First-principles data

When MgPd3 (Pmmn) (at 12 GPa) is calculated with vdW-DF3-opt1, the density of states within about 0.2 eV of the Fermi energy is 0.710 states/eV per atom. When the Ta-Nb-Ru-Co compound Ta2Nb2Ru5Co (P-1, triclinic) is calculated with GGA-PBEsol (remark: doubtful: it relaxed to a cell whose proportions differ from the given one's by over 8%), the V/N is 14.8 Å³/atom. When magnesium aluminum nitride (Mg2Al6N) (Fm-3m, cubic) (on the lattice of Mg2Sc6N) is calculated with HSE, the density of states within about 0.2 eV of the Fermi energy is 0.197 states/eV per atom, the isotropic shear modulus μ (Hill approximation) is 1.21 GPa, the Young's modulus (Voigt–Reuss–Hill average) is 3.43 GPa, the stiffness matrix element C11 is 7.16 GPa, the stiffness matrix element C12 is 6.18 GPa and the stiffness matrix element C44 is 2.20 GPa. We ran DD-r2SCANH on LaMoN3 (Ama2) (on the lattice of YMoN3) and found that its calculated Eg (direct) is 2.293 eV and its median optical transition energy E_med is 6.169 eV. When ordered Sn0.5Ge0.5Pb2 (Cm, monoclinic) is calculated with r²SCAN, the V/N is 37.3 Å³/atom. We ran HSE on BaAuZn2Ga (I4mm) (remark: without LO-TO splitting) and found that its top zone-centre optical mode is 176 cm-1. We ran r²SCAN on Pt4Au2InGa (P4/mmm) and found that its crystal density is 17.38 g/cm3, its ⟨dNN⟩ is 2.753 Å, its lattice parameter a is 2.949 Å and its ⟨d⟩ from the Au site to its 12 NNs is 2.913 Å. When AgFe2SbTe4 (I-42m, tetragonal) is calculated with SevenNet-l3i5 (machine-learned potential) (remark: not the ground state; doubtful: it relaxed to a cell whose proportions differ from the given one's by over 8%), the stiffness matrix element C44 is 1.82 GPa, the Voigt-Reuss-Hill Poisson ratio ν_VRH is 0.435, the longitudinal wave speed cL in a polycrystal is 2.686 km/s, the transverse elastic wave velocity in the polycrystal is 0.910 km/s and the θD^el is 101.5 K. We ran revTPSS on strontium gold arsenide (SrAuAs) (P-6m2, hexagonal) and found that its V/N is 24.7 Å³/atom. When Zr4HfSiN2 (P-6m2, hexagonal) (+2.4% biaxial strain in the (0001) plane, other dimensions held) is calculated with r2SCAN+SOC, the calculated Eg is 0.00 eV. When Ga4NPAs2 (P3m1) (at 2 GPa) is calculated with GFN1-xTB (tight binding), the V/N is 20.2 Å³/atom. When Cr3Si-type Ti3Pt is calculated with M11-L, the density of states within about 0.2 eV of the Fermi energy is 1.301 states/eV per atom.